At the MS2 level, Cs2BiSbTe4 (Pm) (1 + 1 superlattice) shows a calculated electronic band gap of 0.80 eV.